First-principles data

TaSe (No. 62) by r2SCAN+rVV10 => net magnetization 0.0 Bohr magnetons per atom
AlRu4MnB2 (No. 166) by DFT-r2SCAN => max. atomic moment 3.52 μB, volume magnetization μ0M 0.00 T, modulus of the electron spin polarization P(EF) 0.00 %, E(lowest non-FM order) − E(FM) -140 meV per magnetic atom